MACE-MPA-0 (machine-learned potential) run on Sn5OTe4 (space group #166) finished: stiffness matrix element C11 = -1.63 GPa, stiffness matrix element C12 = 95.48 GPa, stiffness matrix element C13 = 33.76 GPa, stiffness matrix element C33 = 64.34 GPa, stiffness matrix element C44 = 26.19 GPa
PET-OMat-S (machine-learned potential) run on NiCu (space group Pm-3m) (remark: doubtful: the cell is unstable against strain in DFT) finished: stiffness matrix element C11 = 174.3 GPa, stiffness matrix element C12 = 174.2 GPa, stiffness matrix element C44 = 128.3 GPa